Computed values

Within r2SCAN ΔSCF on r2SCAN+rVV10 geometries, a C atom (in C4H10Al; bonded to 3 H and C; one of 2 alike) of the adsorbed product of the step O-H* + AlEt3 → O-AlEt2* + C2H6 on hydroxylated monoclinic HfO$_{2}$($\bar{1}$11) surface (2.3 terminal OH/nm², 2.3 bridging OH/nm²) (surface coverage 0.76 nm⁻²) (remark: not checked against measurements; the product may have lower forms) is found to have a core-level C 1s binding-energy shift (relative to C bonded to 3 H and C in gaseous AlEt3) of -0.82 eV, an initial-state part of the C 1s shift (relative to C bonded to 3 H and C in gaseous AlEt3) of 0.21 eV and a final-state (screening) part of the C 1s shift (relative to C bonded to 3 H and C in gaseous AlEt3) of -1.03 eV.
A C atom (bonded to 3 H and N; one of 2 alike) of intact adsorbed HNMe2 on clean AlN(10$\bar{1}$0) slab (surface coverage 1.08 nm⁻²) was studied in HSE06 ΔSCF on r2SCAN+rVV10 geometries (remark: not checked against measurements), where its core-level C 1s binding-energy shift (relative to C bonded to 3 H and N in gaseous HNMe2) equals 0.09 eV.
Within r2SCAN ΔSCF on r2SCAN+rVV10 geometries, a C atom (in C2H6ClSi; bonded to 3 H and Si; one of 2 alike) of reacted SiMe2Cl2 (split into C2H6ClSi (on Ni and Si) and Cl (on Si)) on bare NiSi(010), in the setting Pnma, whose b is the shortest axis (coverage 0.89 per nm²) (remark: not checked against measurements; the thin slab distorts; the surface is metastable, as it has a lower form; other products may be lower) is found to have a core-level C 1s binding-energy shift (relative to C bonded to 3 H and Si in gaseous SiMe2Cl2, after adding the adsorbate-free surface's work function) of -1.69 eV, an initial-state part of the C 1s shift (relative to C bonded to 3 H and Si in gaseous SiMe2Cl2, after adding the adsorbate-free surface's work function) of 0.18 eV and a final-state (screening) part of the C 1s shift (relative to C bonded to 3 H and Si in gaseous SiMe2Cl2, after adding the adsorbate-free surface's work function) of -1.87 eV.
Within PBEsol ΔSCF on r2SCAN+rVV10 geometries, a C atom (bonded to 2 H and 2 C) of intact adsorbed CpH on Cu(111) (clean surface) (surface coverage 1.14 nm⁻²) (remark: not checked against measurements) is found to have a core-level C 1s binding-energy shift (relative to C bonded to 2 H and 2 C in gaseous CpH, after adding the adsorbate-free surface's work function) of -1.14 eV.
Within HSE06 ΔSCF on r2SCAN+rVV10 geometries, a C atom (in C4F6; bonded to 2 C and F; one of 2 alike) of reacted hexafluorobutadiene (inserted into a surface Ge-Si bond) on H/Si$_{0.5}$Ge$_{0.5}$(100)-(2×1) with two H per dimer, one on each atom (surface coverage 0.82 nm⁻²) (remark: not checked against measurements; one random arrangement of the alloy; other products may be lower; less sure, as electrons probably drifted into a level that the hole pulls down) is found to have a core-level C 1s binding-energy shift (relative to C bonded to 2 C and F in gaseous C4F6) of -2.36 eV.
Within HSE06 ΔSCF on r2SCAN+rVV10 geometries, a C atom (bonded to 2 H, O and C; C-O 1.41 Å, C-C 1.51 Å; one of 3 alike) of intact adsorbed Si(OEt)4 on clean amorphous InGaZnO$_{4}$ surface (surface coverage 0.86 nm⁻²) (remark: not checked against measurements; one small patch, and a learned potential made the glass; at best metastable, as a reacted form is lower) is found to have a core-level C 1s binding-energy shift (relative to C bonded to 2 H, O and C in gaseous Si(OEt)4) of 0.00 eV.
Within HSE06 ΔSCF on r2SCAN+rVV10 geometries, a C atom (in C3H10N, which has no bond to the surface; bonded to 2 H, N and C) of reacted HNEtMe (turned into C3H10N (with H from the slab, with no bond to the surface)) on OH-terminated α-cristobalite SiO$_{2}$(101) bearing 4.9 single Si–OH groups per square nanometer (surface coverage 0.61 nm⁻²) (remark: not checked against measurements; other products may be lower) is found to have a core-level C 1s binding-energy shift (relative to C bonded to 2 H, N and C in gaseous HNEtMe) of 0.82 eV.
Within RPBE ΔSCF on r2SCAN+rVV10 geometries, a C atom (in C6H15O3Si; bonded to 3 H and C; one of 3 alike) of reacted Si(OEt)4 (split into C6H15O3Si (on Al and Ru) and C2H5O (on Al and Ru)) on bare RuAl(110) (coverage 1.00 per nm²) (remark: not checked against measurements; other products may be lower) is found to have a core-level C 1s binding-energy shift (relative to C bonded to 3 H and C in gaseous Si(OEt)4, after adding the adsorbate-free surface's work function) of -0.85 eV.
Within RPBE ΔSCF on r2SCAN+rVV10 geometries, a C atom (in C7H10Pt; bonded to H and 2 C; one of 2 alike) of reacted Pt(MeCp)Me3 (split into C7H10Pt (on Co) and 2 × CH3 (on Co)) on Co(0001) (clean surface) (surface coverage 1.19 nm⁻²) (remark: not checked against measurements; other products may be lower) is found to have a core-level C 1s binding-energy shift (relative to C bonded to H, 2 C and Pt in gaseous Pt(MeCp)Me3, 1.42, 1.43 and 2.33 Å from its heavy neighbours, after adding the adsorbate-free surface's work function) of -1.47 eV.
Within PBEsol ΔSCF on r2SCAN+rVV10 geometries, a C atom (in C8H20N2Si; bonded to 3 H and C; one of 4 alike) of reacted SiH2(NEt2)2 (split into C8H20N2Si (on Ru) and 2 × H (on Ru)) on Ru(0001) (clean surface) (surface coverage 0.63 nm⁻²) (remark: not checked against measurements; other products may be lower; a charge-transfer final state, so the main line may lie higher) is found to have a core-level C 1s binding-energy shift (relative to C bonded to 3 H and C in gaseous SiH2(NEt2)2, after adding the adsorbate-free surface's work function) of -0.17 eV.
A C atom (in C7H10Ru; bonded to 3 H and C) of the adsorbed product of the step Si-H* + Ru(EtCp)(dmpd) → Si-Ru(EtCp)* + Hdmpd (dmpd = 2,4-dimethylpentadienyl) on Si(100)-(2×1), with one H on each dimer atom (coverage 0.85 per nm²) was studied in HSE06 ΔSCF on r2SCAN+rVV10 geometries (remark: not checked against measurements; the product may have lower forms), where its core-level C 1s binding-energy shift (relative to C bonded to 3 H and C in gaseous Ru(EtCp)(dmpd), 1.52 Å from its heavy neighbour) equals -0.52 eV.
Within PBEsol ΔSCF on r2SCAN+rVV10 geometries, a C atom (bonded to 2 H, O and C) of intact adsorbed BuOH on W(110) (clean surface) (surface coverage 0.88 nm⁻²) (remark: not checked against measurements) is found to have a core-level C 1s binding-energy shift (relative to C bonded to 2 H, O and C in gaseous BuOH, after adding the adsorbate-free surface's work function) of -0.59 eV.
C on Al's site next to N on O's site in α-Al2O3 in R-3c (charge 0, atom: C with 1 N at 1.29 Å and 2 O at 1.36 to 1.37 Å, part of the defect) was studied in r2SCAN ΔSCF (remark: such values missed their lab check; less sure, as charge may have moved towards the hole), where its core-level C 1s binding-energy shift (relative to C on Al's site at charge +1) equals -2.21 eV and its final-state (screening) part of the C 1s shift (relative to C on Al's site at charge +1) equals -0.15 eV.
A C atom (bonded to 2 H, C and Al; one of 2 alike) of intact adsorbed AlEt3 on bare TiN(100) (coverage 0.86 per nm²) was studied in RPBE ΔSCF on r2SCAN+rVV10 geometries (remark: not checked against measurements; the hole is probably overscreened in this small cell), where its core-level C 1s binding-energy shift (relative to C bonded to 2 H, C and Al in gaseous AlEt3, after adding the adsorbate-free surface's work function) equals -2.18 eV.
Within PBEsol ΔSCF on r2SCAN+rVV10 geometries, a C atom (in C9H24HfN3; bonded to 2 H, N and C; one of 3 alike) of the adsorbed product of the step O-H* + Hf(NEtMe)4 → O-Hf(NEtMe)3* + HNEtMe on hydroxylated (111)-oriented slab of bixbyite In$_{2}$O$_{3}$ with 3.4 bridged OH groups per nm² (surface coverage 0.56 nm⁻²) (remark: not checked against measurements; the product may have lower forms) is found to have a core-level C 1s binding-energy shift (relative to C bonded to 2 H, N and C in gaseous Hf(NEtMe)4) of -1.35 eV.
A C atom (bonded to 3 H and O; one of 4 alike) of intact adsorbed Hf(OMe)4 on Mo(110) (clean surface) (surface coverage 0.89 nm⁻²) was studied in RPBE ΔSCF on r2SCAN+rVV10 geometries (remark: not checked against measurements), where its core-level C 1s binding-energy shift (relative to C bonded to 3 H and O in gaseous Hf(OMe)4, after adding the adsorbate-free surface's work function) equals -1.38 eV.